DFT results

- GeSb2Te4, isolated sheet, uniaxial ε = +1% along the shortest lattice translation: GGA-PBEsol (remark: doubtful: the gap is so narrow that the bands may be inverted) mh* (harmonic average over directions) 0.224 mₑ
- SnSi2O6 (C222), at 5 GPa: optB88-vdW (remark: doubtful) mh* (harmonic average over directions) 1.669 mₑ
- Cs2PdTe2 (#71): HLE17 mh* (harmonic average over directions) 0.968 mₑ
- rhombohedral BiFeO3 (#161), +4.5% [1-100]/[0001] shear strain: r²SCAN (remark: doubtful) mh* (harmonic average over directions) 1.287 mₑ
- CAl4I6O (R3m): LDA mh* (harmonic average over directions) 0.851 mₑ
- C3H3IO2 (#64), under 1 GPa: vdW-DF-cx mh* (harmonic average over directions) 2.496 mₑ
- BeP2 (P21/c): r²SCAN mh* (harmonic average over directions) 0.427 mₑ
- Al4CO4 (#36): GGA-PBEsol (remark: doubtful) mh* (harmonic average over directions) 5.266 mₑ
- FrCsAu6Se4 (#12), biaxially strained by +2.4% in the (010) plane: r²SCAN (remark: doubtful: it relaxed to a cell whose proportions differ from the given one's by over 8%) mh* (harmonic average over directions) 0.569 mₑ, strain energy per atom 1.666 meV per atom, average in-plane normal stress (+ tensile, − compressive) 0.358 GPa
- C4H9PO4S (#7): r2SCAN+D4 mh* (harmonic average over directions) 1.792 mₑ
- KClF6 (#166), +1.6% (11-20) biaxial strain, out-of-plane dimension fixed: SCAN (remark: doubtful) mh* (harmonic average over directions) 5.240 mₑ
- BaSrHfS4 (Cmcm): rev-vdW-DF2 (remark: doubtful) mh* (harmonic average over directions) 0.758 mₑ
- ordered Hg0.2Mg0.8Se0.4Te0.6 (#160), -0.8% uniaxial strain parallel to [11-20]: GGA-PBEsol mh* (harmonic average over directions) 0.234 mₑ, strain energy per atom 0.240 meV per atom, uniaxial stress (tension positive) -0.308 GPa
- Ga3Al4BN8 (#156): rMS-RPBEl mh* (harmonic average over directions) 0.696 mₑ
- Mg3SnSeTe3 (#160): r²SCAN mh* (harmonic average over directions) 0.448 mₑ
- HfMo2Se8 (#164): r2SCAN+D3(BJ) mh* (harmonic average over directions) 0.500 mₑ
- RbLi2BrCl2 (#71): LDA (remark: doubtful) mh* (harmonic average over directions) 1.004 mₑ
- 1T-HfSe2, +3% uniaxial strain parallel to [1-100]: r2SCAN+D3(BJ) mh* (harmonic average over directions) 0.557 mₑ, strain energy per atom 8.056 meV per atom, uniaxial stress (tension positive) 3.453 GPa
- LiBC (#194): LDA mh* (harmonic average over directions) 0.611 mₑ
- Pb2AlTaO6 (#123): GGA-PBEsol mh* (harmonic average over directions) 0.459 mₑ, median photon energy hν for optical transitions 5.862 eV
- C12H8AgN5O3 (C2), at 3 GPa: rVV10 (remark: doubtful) mh* (harmonic average over directions) 3.644 mₑ
- NaLi3ZrSe2S2 (#35): r²SCAN (remark: doubtful) mh* (harmonic average over directions) 1.811 mₑ
- Sr2AuSbO6 (#12): GGA-PBEsol (remark: doubtful: two programs disagree under PBEsol) mh* (harmonic average over directions) 3.330 mₑ
- B2SbAs (#115): r²SCAN mh* (harmonic average over directions) 0.222 mₑ, G_VRH 108.0 GPa, Young's modulus (Voigt–Reuss–Hill average) 249.2 GPa, C11 274.2 GPa, C12 21.23 GPa
- ordered In0.25Ga0.375Al0.375N (#156): GGA-PBEsol mh* (harmonic average over directions) 0.667 mₑ
- Ta2O5 (#55), +1% uniaxial strain parallel to [100]: mBJ (remark: doubtful) mh* (harmonic average over directions) 5.491 mₑ
- ordered MgSn0.5Si0.5N2 (#40): r²SCAN mh* (harmonic average over directions) 1.266 mₑ, E − E(I-42m ordering) 40.92 meV per atom
- 1T-Sc2CCl2: mBEEF mh* (harmonic average over directions) 1.105 mₑ
- C8H10ClNO (P-1): rVV10 (remark: doubtful) mh* (harmonic average over directions) 2.408 mₑ
- CSe2 (#136): vdW-DF3-opt2 (remark: doubtful) mh* (harmonic average over directions) 1.061 mₑ
- alpha-Al4SiC4, -3% (0001) biaxial strain, out-of-plane dimension fixed: r²SCAN mh* (harmonic average over directions) 1.046 mₑ, strain energy per atom 34.49 meV per atom, average in-plane normal stress (+ tensile, − compressive) -17.59 GPa
- CaHfPb2O6 (#99): LDA+U (remark: doubtful) mh* (harmonic average over directions) 1.686 mₑ